silver gold germanide AgAu2Ge (No. 63) by r2SCAN-L (remark: doubtful: it includes the strain energy of another functional's geometry) → energy of mixing from Ag3Ge and Au3Ge in the P63/mmc structure -36.95 meV/atom